LDA predicts that Sc2ZrAs2Se2 (space group Pmmm) (+1% biaxial strain in the (001) plane) has a lattice parameter a of 5.334 Å, a lattice constant b of 5.347 Å, a unit-cell parameter c of 5.295 Å, a mass density of 5.377 g/cm³, an average nearest-neighbor distance of 2.650 Å and a minimum first-shell distance around Sc of 2.647 Å.

PBE+D3(BJ) predicts that InGa₃Te₂Se₂ (space group P3m1) (-1.6% biaxial strain parallel to (0001)) has a lattice parameter a of 3.928 Å, a unit-cell parameter c of 16.64 Å, a mass density of 5.503 g/cm³, an average nearest-neighbor distance of 2.569 Å, a minimum first-shell distance around In of 2.607 Å and a first-shell In bond distance (max.) of 2.638 Å.

LDA gives Ta₃NbO₁₀ (space group Pm) (+1.2% biaxial strain parallel to (001)) a lattice parameter a of 5.689 Å, a lattice constant b of 3.563 Å, a unit-cell parameter c of 11.72 Å, a mass density of 5.562 g/cm³, an average nearest-neighbor distance of 1.848 Å and a minimum first-shell distance around Ta of 1.801 Å.

PBE+D3(BJ) predicts that trigonal selenium (space group P3₂21) has a lattice parameter a of 4.041 Å, a unit-cell parameter c of 5.135 Å, a mass density of 5.417 g/cm³, an average nearest-neighbor distance of 2.445 Å and a smallest separation between any selenium atom and another atom of 2.445 Å. When Se (P3221) is measured, a = 4.366, c = 4.959 Å (hexagonal (hP3)) and the density is 4.81 g/cm³ (gray (metallic), hexagonal, 293 K).

PBE gives a sheet of WSe2 a lattice parameter a of 3.318 Å, an average nearest-neighbor distance of 2.548 Å and a vertical distance between the top and bottom atoms of 3.359 Å.

PBE+D3(BJ) predicts that AuBiF₄ (space group Cmmm) has a lattice parameter a of 7.478 Å, a lattice constant b of 8.311 Å, a unit-cell parameter c of 3.767 Å, a mass density of 6.837 g/cm³ and an average nearest-neighbor distance of 2.302 Å.

PBE predicts that ScFe₁₂B₆ (space group R-3m) has a lattice parameter a of 9.509 Å and a unit-cell parameter c of 7.336 Å.

LDA gives Pt₃Pd₄NiSi₈ (space group Pm) (at 12 gigapascals) a lattice parameter a of 5.396 Å, a lattice constant b of 3.414 Å, a unit-cell parameter c of 11.65 Å, a mass density of 10.02 g/cm³, an average nearest-neighbor distance of 2.359 Å and a minimum first-shell distance around Ni of 2.299 Å.

PBE predicts that LiSbTi₂S₆ (space group R3) has a lattice parameter a of 6.281 Å, a unit-cell parameter c of 17.83 Å, a mass density of 3.408 g/cm³, an average nearest-neighbor distance of 2.428 Å, a minimum first-shell distance around S of 2.379 Å and a first-shell S bond distance (max.) of 2.771 Å.

rev-vdW-DF2 gives ZnSn2O3 (space group P4/nmm) a lattice parameter a of 3.904 Å, a unit-cell parameter c of 13.63 Å, a mass density of 5.608 g/cm³ and an average nearest-neighbor distance of 2.174 Å.

PBEsol gives AlCu (space group P4/mmm) a lattice parameter a of 2.842 Å, a unit-cell parameter c of 3.212 Å, a mass density of 5.793 g/cm³ and an average nearest-neighbor distance of 2.573 Å. As measured, AlCu (body-centered orthorhombic) has a density of 5.13 g/cm³.

PBEsol predicts that NbWO₄ (space group Cmmm) has a lattice parameter a of 6.983 Å, a lattice constant b of 7.043 Å, a unit-cell parameter c of 2.763 Å, a mass density of 8.326 g/cm³ and an average nearest-neighbor distance of 1.992 Å.